We ran PET-OMat-S (machine-learned potential) on uranic oxide [P6/mmm] and found that its shear modulus (Hill average) is 32.05 GPa, its Young's modulus (Hill average) is 91.41 GPa, its elastic constant C11 is 289.0 GPa, its elastic constant C12 is 288.3 GPa, its elastic constant C13 is 38.23 GPa and its elastic constant C33 is 546.8 GPa. We ran r2SCAN+D3(BJ) on C6H14N2O10 [P-1] and found that its shear modulus (Hill average) is 8.54 GPa, its Young's modulus (Hill average) is 22.39 GPa and its Poisson's ratio (Hill average) is 0.311. When CaSnCl6 [R-3] is calculated with r²SCAN, the shear modulus (Hill average) is 13.74 GPa, the Young's modulus (Hill average) is 34.31 GPa, the elastic constant C11 is 37.73 GPa, the elastic constant C12 is 8.80 GPa and the elastic constant C13 is 17.45 GPa. We ran PET-MAD-S 1.6 (machine-learned potential) on NaKMg₂BiSb [Aem2] and found that its shear modulus (Hill average) is 13.89 GPa, its Young's modulus (Hill average) is 34.75 GPa, its Poisson's ratio (Hill average) is 0.251, its longitudinal speed of sound in a polycrystal is 3.230 km/s, its transverse speed of sound in a polycrystal is 1.862 km/s and its elastic Debye temperature is 197.0 K. We ran PET-MAD-S 1.6 (machine-learned potential) on AuZn₈ [I4/mmm] and found that its shear modulus (Hill average) is 13.53 GPa, its Young's modulus (Hill average) is 38.54 GPa, its elastic constant C11 is 104.1 GPa, its elastic constant C12 is 83.38 GPa, its elastic constant C13 is 68.73 GPa and its elastic constant C33 is 116.5 GPa. We ran PET-OMAD-S (machine-learned potential) on AuGaSe2 [R-3m] and found that its shear modulus (Hill average) is 17.53 GPa, its Young's modulus (Hill average) is 47.92 GPa and its Poisson's ratio (Hill average) is 0.367. We ran PET-OMat-S+D3(BJ) (machine-learned potential) on KTlCdZrS₄ [I222] and found that its shear modulus (Hill average) is 10.46 GPa, its Young's modulus (Hill average) is 28.01 GPa, its Poisson's ratio (Hill average) is 0.338, its longitudinal speed of sound in a polycrystal is 2.982 km/s, its transverse speed of sound in a polycrystal is 1.474 km/s and its elastic Debye temperature is 168.9 K. When Au₃AgSn₃ [Cm] is calculated with PET-OMat-S (machine-learned potential), the shear modulus (Hill average) is 13.34 GPa, the Young's modulus (Hill average) is 37.69 GPa, the Poisson's ratio (Hill average) is 0.413, the longitudinal speed of sound in a polycrystal is 2.867 km/s, the transverse speed of sound in a polycrystal is 1.103 km/s and the elastic Debye temperature is 131.3 K. When TaNbInB [P-3m1] (on the lattice of TaNbInC) is calculated with MACE-MPA-0 (machine-learned potential), the shear modulus (Hill average) is 73.84 GPa, the Young's modulus (Hill average) is 194.5 GPa, the elastic constant C11 is 262.2 GPa, the elastic constant C12 is 132.0 GPa, the elastic constant C13 is 131.6 GPa and the elastic constant C33 is 279.0 GPa. We ran PET-MAD-S 1.6 (machine-learned potential) on Hf3Nb2C4 [C2/m] and found that its shear modulus (Hill average) is 144.6 GPa, its Young's modulus (Hill average) is 349.7 GPa, its Poisson's ratio (Hill average) is 0.209, its longitudinal speed of sound in a polycrystal is 6.043 km/s, its transverse speed of sound in a polycrystal is 3.665 km/s and its elastic Debye temperature is 510.4 K. We ran PET-MAD-S 1.6+D3(BJ) (machine-learned potential) on HfSn2S4Se2 [Cm] and found that its shear modulus (Hill average) is 20.10 GPa, its Young's modulus (Hill average) is 50.41 GPa and its Poisson's ratio (Hill average) is 0.254. We ran SevenNet-l3i5 (machine-learned potential) on Y₃Si₂C₂ [I4/mmm] and found that its shear modulus (Hill average) is 48.94 GPa, its Young's modulus (Hill average) is 126.6 GPa, its elastic constant C11 is 159.8 GPa, its elastic constant C12 is 75.27 GPa, its elastic constant C13 is 63.75 GPa and its elastic constant C33 is 196.0 GPa. We ran MACE-MPA-0 (machine-learned potential) on NiAg [Pmma] and found that its shear modulus (Hill average) is 32.12 GPa, its Young's modulus (Hill average) is 88.12 GPa, its Poisson's ratio (Hill average) is 0.372, its longitudinal speed of sound in a polycrystal is 4.054 km/s, its transverse speed of sound in a polycrystal is 1.832 km/s and its elastic Debye temperature is 252.5 K. When rock-salt barium monosulfide [Fm3̄m] is calculated with MACE-MPA-0 (machine-learned potential), the shear modulus (Hill average) is 25.58 GPa, the Young's modulus (Hill average) is 64.32 GPa, the elastic constant C11 is 89.91 GPa, the elastic constant C12 is 21.35 GPa, the elastic constant C44 is 20.99 GPa and the Poisson's ratio (Hill average) is 0.258. We ran MACE-MPA-0 (machine-learned potential) on MnFe5PtCo [Amm2] and found that its shear modulus (Hill average) is 68.15 GPa, its Young's modulus (Hill average) is 181.3 GPa, its Poisson's ratio (Hill average) is 0.331, its longitudinal speed of sound in a polycrystal is 5.257 km/s, its transverse speed of sound in a polycrystal is 2.645 km/s and its elastic Debye temperature is 380.2 K. We ran MACE-MPA-0 (machine-learned potential) on Cu₁₀AlCo [P6̄2m] and found that its shear modulus (Hill average) is 47.97 GPa, its Young's modulus (Hill average) is 128.5 GPa, its elastic constant C11 is 204.8 GPa, its elastic constant C12 is 120.5 GPa, its elastic constant C13 is 77.92 GPa and its elastic constant C33 is 241.7 GPa. When NiGeO₃ [R3̄] (R3̄ ordering, 62% unlike pairs) is calculated with PET-OMat-S (machine-learned potential) (remark: not the ground state), the shear modulus (Hill average) is 54.94 GPa, the Young's modulus (Hill average) is 147.8 GPa, the elastic constant C11 is 260.1 GPa, the elastic constant C12 is 153.6 GPa, the elastic constant C13 is 93.08 GPa and the elastic constant C33 is 243.8 GPa. We ran MACE-MPA-0 (machine-learned potential) on La₂AsBi [P4/mmm] (with the lattice vectors of Y₂AsBi) and found that its shear modulus (Hill average) is 43.16 GPa, its Young's modulus (Hill average) is 113.1 GPa, its elastic constant C11 is 157.8 GPa, its elastic constant C12 is 114.3 GPa, its elastic constant C13 is 25.42 GPa and its elastic constant C33 is 246.5 GPa. When 2H-Si₀.₅Ge₀.₅ is calculated with LDA, the shear modulus (Hill average) is 62.16 GPa, the Young's modulus (Hill average) is 150.3 GPa, the elastic constant C11 is 179.4 GPa, the elastic constant C12 is 46.50 GPa and the elastic constant C13 is 29.32 GPa. When Ga₂Al₄N₃As₃ [Cm] is calculated with PET-OMAD-S (machine-learned potential) (remark: doubtful: this method may have relaxed the cell to another structure than the given one), the shear modulus (Hill average) is 36.60 GPa and the Young's modulus (Hill average) is 93.17 GPa. When In₄AlP₂Sb₃ [Imm2] (with the lattice vectors of In₄AlAs₂Sb₃) is calculated with r²SCAN, the shear modulus (Hill average) is 27.29 GPa, the Young's modulus (Hill average) is 68.11 GPa, the Poisson's ratio (Hill average) is 0.248, the longitudinal speed of sound in a polycrystal is 4.090 km/s and the transverse speed of sound in a polycrystal is 2.368 km/s. When In₄AuSb₅ [R3̄m] is calculated with PET-MAD-S 1.6 (machine-learned potential), the shear modulus (Hill average) is 10.44 GPa, the Young's modulus (Hill average) is 29.23 GPa, the elastic constant C11 is 64.03 GPa, the elastic constant C12 is 44.68 GPa, the elastic constant C13 is 39.13 GPa and the elastic constant C33 is 64.01 GPa. When Li2MnSnSe4 [I-4] is calculated with PET-OMat-S (machine-learned potential), the shear modulus (Hill average) is 12.04 GPa, the Young's modulus (Hill average) is 31.91 GPa, the Poisson's ratio (Hill average) is 0.325, the longitudinal speed of sound in a polycrystal is 3.404 km/s, the transverse speed of sound in a polycrystal is 1.733 km/s and the elastic Debye temperature is 195.0 K. We ran r²SCAN on La2Pd4Al3Si [P-4m2] and found that its shear modulus (Hill average) is 20.36 GPa, its Young's modulus (Hill average) is 57.47 GPa, its elastic constant C11 is 159.2 GPa, its elastic constant C12 is 58.68 GPa, its elastic constant C13 is 103.0 GPa and its elastic constant C33 is 126.4 GPa. We ran PBEsol on Hg2BeSeTe2 [P3m1] (remark: doubtful: the cell is unstable against strain in DFT) and found that its shear modulus (Hill average) is 9.51 GPa, its Young's modulus (Hill average) is 26.71 GPa, its elastic constant C11 is 50.63 GPa, its elastic constant C12 is 41.93 GPa, its elastic constant C13 is 36.70 GPa and its elastic constant C33 is 96.47 GPa. When CaLaIr₃Rh [R3̄m] is calculated with PET-MAD-S 1.6 (machine-learned potential), the shear modulus (Hill average) is 51.95 GPa, the Young's modulus (Hill average) is 140.2 GPa, the elastic constant C11 is 233.2 GPa, the elastic constant C12 is 138.7 GPa, the elastic constant C13 is 101.1 GPa and the elastic constant C33 is 250.5 GPa. We ran EAM (force field) on Co₆NiPd [Pm] (Pm ordering, 67% unlike pairs) and found that its shear modulus (Hill average) is 58.66 GPa, its Young's modulus (Hill average) is 158.7 GPa, its highest zone-centre vibration of the computed cell is 307.2 cm⁻¹, its energy relative to the Pmm2 order is -1.202 meV/atom, its Poisson's ratio (Hill average) is 0.353 and its longitudinal speed of sound in a polycrystal is 5.281 km/s. We ran PET-OMat-S (machine-learned potential) on CrCu₃ [Pmmn] (remark: not the ground state) and found that its shear modulus (Hill average) is 50.84 GPa, its Young's modulus (Hill average) is 132.9 GPa, its Poisson's ratio (Hill average) is 0.307, its longitudinal speed of sound in a polycrystal is 4.771 km/s, its transverse speed of sound in a polycrystal is 2.518 km/s and its elastic Debye temperature is 360.5 K. We ran MACE-MPA-0 (machine-learned potential) on Ca₃ScNSb₂ [Immm] and found that its shear modulus (Hill average) is 34.96 GPa, its Young's modulus (Hill average) is 85.97 GPa, its Poisson's ratio (Hill average) is 0.230, its longitudinal speed of sound in a polycrystal is 4.938 km/s, its transverse speed of sound in a polycrystal is 2.926 km/s and its elastic Debye temperature is 331.9 K. We ran PET-OMat-S (machine-learned potential) on Cd₂Be₄Se₃Te₃ [P3m1] and found that its shear modulus (Hill average) is 26.06 GPa, its Young's modulus (Hill average) is 66.81 GPa, its elastic constant C11 is 80.68 GPa, its elastic constant C12 is 30.02 GPa, its elastic constant C13 is 31.00 GPa and its elastic constant C33 is 121.8 GPa. When CsAuO [I4/mmm] is calculated with r²SCAN, the shear modulus (Hill average) is 10.34 GPa, the Young's modulus (Hill average) is 27.48 GPa, the elastic constant C11 is 46.70 GPa, the elastic constant C12 is 19.22 GPa and the elastic constant C13 is 14.98 GPa. We ran SOGGA on In4AsSb3 [I-42m] and found that its shear modulus (Hill average) is 21.71 GPa, its Young's modulus (Hill average) is 56.47 GPa, its elastic constant C11 is 66.29 GPa, its elastic constant C12 is 37.64 GPa, its elastic constant C13 is 37.77 GPa and its elastic constant C33 is 66.08 GPa.